DFT results

1. WGeSi [Amm2, no. 38], germanium-site gallium (next to 5 Ge and 5 W), 1 in 8: PET-MAD-S 1.6 (machine-learned potential) substitutional energy -0.35 eV
2. Ca2GeO4 [P21/c], N substituting for O (site 2 of 4), 1 in 16: PW91 (remark: doubtful: it includes the strain energy of another functional's geometry) substitutional energy 5.35 eV
3. MgMnSeTe [Pm, no. 6], manganese-site copper, 1 in 8: DFT (PBEsol) (remark: doubtful) substitutional energy -0.12 eV
4. NaAlSTe [Pmm2, no. 25], tellurium-site bismuth, 1 in 8: r2SCAN meta-GGA substitutional energy 1.37 eV
5. In6Ga2PAs7 [Pm], Si substituting for Ga (next to 3 As and 1 P), 1 in 4: r2SCAN+rVV10 (remark: doubtful) substitutional energy 1.34 eV
6. Pb₃S₂Se [P3̄m1, no. 164], selenium-site tellurium, 1 in 4: DFT-LDA (remark: doubtful) substitutional energy 0.52 eV
7. NbWS4 [P-6m2], P substituting for S (next to 3 W), 1 in 16: r2SCAN meta-GGA (remark: doubtful: it includes the strain energy of another functional's geometry) substitutional energy 1.86 eV
8. PtCuAl₄ [I422, no. 97], aluminum-site gallium, 1 in 16: MACE-MPA-0 (machine-learned potential) substitutional energy 0.24 eV
9. BeCdSn₂P₄ [I4̄, no. 82], tin-site indium (site 1 of 2), 1 in 8: DFT (PBE) substitutional energy 0.35 eV
10. ordered Ga₀.₇₅Al₀.₂₅P [Amm2, no. 38], gallium-site indium (site 2 of 2), 1 in 12: PBE+D3(BJ) (remark: doubtful: it includes the strain energy of another functional's geometry) substitutional energy 0.58 eV
11. CdHg₂SeTe₂ [P3m1, no. 156], selenium-site sulfur, 1 in 4: MACE-MPA-0 (machine-learned potential) substitutional energy 0.27 eV
12. orthorhombic LaTaO₄, oxygen-site phosphorus (site 3 of 4), 1 in 16: DFT (PBEsol) (remark: doubtful: it includes the strain energy of another functional's geometry) substitutional energy 7.00 eV